* Cd4Mg2S3Se3 (P3m1, trigonal), pressurized to 8 GPa: PET-MAD-S 1.6 (machine-learned potential) volume 23 Å³/atom
* AlCoTi4N2 (P-6m2, hexagonal), +3% strain applied along the [0001] axis: DFT-r2SCAN volume 13 Å³/atom
* H4MnO2Br2 (C2/m, monoclinic), +3% strain applied along the [010] axis: DFT-r2SCAN (remark: not the ground state) volume 15 Å³/atom
* AuCu3Cl4 (I4/mmm, tetragonal): DFT-PBE volume 19 Å³/atom
* ordered Ga0.5Al0.5P (P-4m2, tetragonal), (001) biaxial strain, ε = -1%: PET-OMAD-S (machine-learned potential) volume 20 Å³/atom
* VBiC2 (P63mc, hexagonal): PBE+D3(BJ) volume 17 Å³/atom
* ScCsRb2F6 (I4/m, tetragonal), (110) biaxial strain, ε = -2.4%: DFT (LDA) volume 18 Å³/atom
* Sn5Ge3O8 (Cm), at 0.5 GPa: DFT (LDA) volume 15 Å³/atom
* Ga4PSb3 (Pmm2): DFT-r2SCAN volume 26 Å³/atom
* FeCa2SbO6 (P21/m, monoclinic), (100) biaxial strain, ε = +1.5%: DFT-PBE (remark: not the ground state) volume 12 Å³/atom
* ordered MoS0.5Se1.5 (P3m1, trigonal): DFT (LDA) volume 19 Å³/atom
* Ni2CoFe (Pmmm, orthorhombic): SevenNet-0 (machine-learned potential) volume 11 Å³/atom
* ilmenite-type MgSnO3 (R-3), at 2.5 GPa: rigid-ion Morse (force field) volume 11 Å³/atom
* Ge3Si3N8 (Imm2): PET-MAD-S 1.6 (machine-learned potential) volume 9 Å³/atom
* SnTi2WS8 (C2/m, monoclinic), -2% strain applied along the [001] axis: DFT-PBE volume 21 Å³/atom
* KSr2AsI2 (P-6m2): PET-MAD-S 1.6 (machine-learned potential) volume 38 Å³/atom